Task: estimate the r2SCAN+rVV10 on rescaled rev-vdW-DF2 geometries result for I_Mo defect at a depth of 0.1 Å in Mo/Si-terminated tetragonal MoSi2(110) (I displaced from the lattice site after relaxation) (remark: the same calculation in rev-vdW-DF2 missed its lab check on pure metals; metastable, as the impurity lies lower away from the site).
Answer: substitution energy (I taken from gaseous HI minus ½ H2, Mo returned to solid Mo) 0.52 eV and segregation energy (from the like site 4.6 Å deep, negative if this site is favored) -8.35 eV

Task: estimate the HSE06 result for a vacancy of Zr in monoclinic ZrO2 in P21/c (charge -3, spin 1/2, about C1 symmetry) (remark: this charge is never the stable one).
Answer: net spin on all the O atoms 1.03 electrons and net spin on all the Zr atoms -0.03 electrons